- Co9Ag7 (space group P3m1): SCAN+rVV10 (remark: doubtful: it includes the strain energy of another functional's geometry) formation energy from the elements 0.26 eV per atom
- Mg6Pd2Zn (space group P-3m1): r2SCAN+SOC (remark: doubtful: it includes the strain energy of another functional's geometry) formation energy from the elements -0.35 eV per atom
- CoPdNi2 (space group P3m1): PBEsol formation energy from the elements 0.09 eV per atom
- Hf2Zr2NbN5 (space group Imm2): HSE06 (remark: doubtful: it includes the strain energy of another functional's geometry) formation energy from the elements -1.66 eV per atom
- HfTi2TaS2Te5Se (space group Pm): HSE06+D3(BJ) (remark: doubtful: it includes the strain energy of another functional's geometry) formation energy from the elements -0.98 eV per atom
- Ba3LaO4 (space group I4/mmm): PBEsol formation energy from the elements -2.67 eV per atom
- Ni4CoAu2In3 (space group Pm): PBEsol formation energy from the elements 0.05 eV per atom
- Ti2ZrMoTe8 (space group P2/m), two-dimensional (2D) nanosheet, 1-layer slab: r2SCAN+rVV10 (remark: not the ground state) formation energy from the elements -0.61 eV per atom
- TiHf2S6 (space group P-31m), two-dimensional (2D) nanosheet, 1-layer slab: rev-vdW-DF2 formation energy from the elements -1.55 eV per atom
- TaSiGe (space group P3112): PET-OMat-S (machine-learned potential) formation energy from the elements -0.32 eV per atom
- Cs4Sb2O5 (space group Cm): SCAN+rVV10 (remark: doubtful: it includes the strain energy of another functional's geometry) formation energy from the elements -1.71 eV per atom
- Mg2SeTe (space group P4/mmm): SevenNet-0 (machine-learned potential) formation energy from the elements -0.97 eV per atom
- Ga3Al2P3Sb2 (space group Imm2): SevenNet-0 (machine-learned potential) formation energy from the elements -0.34 eV per atom
- La2IrRh2Hg (space group C2/m): LDA (remark: doubtful: it includes the strain energy of another functional's geometry) formation energy from the elements -0.54 eV per atom
- Os2PO5 (space group I4_1/amd): PBEsol formation energy from the elements -0.92 eV per atom
- CdHg2SeO6 (space group P-1): HSE06 formation energy from the elements -0.69 eV per atom
- Ca2CdSbBr3 (space group P4/mmm): LDA formation energy from the elements -1.51 eV per atom
- V2Mo5 (space group C2/m): PET-OMAD-S (machine-learned potential) formation energy from the elements -0.11 eV per atom
- Ca4YSe5 (space group I4/mmm): PBEsol formation energy from the elements -2.01 eV per atom
- Ag2In2GeO6 (space group C2/m): LDA (remark: doubtful: it includes the strain energy of another functional's geometry) formation energy from the elements -1.43 eV per atom
- MnRhP (space group Pnma): PBEsol formation energy from the elements -0.65 eV per atom
- In2GaTe2Se (space group Imm2): r2SCAN formation energy from the elements -0.37 eV per atom
- In3GaAl4N6P2 (space group Cm): PET-OMAD-S (machine-learned potential) formation energy from the elements -0.50 eV per atom
- Li2SiS3 (space group Cc): rSCAN (remark: doubtful: it includes the strain energy of another functional's geometry) formation energy from the elements -1.22 eV per atom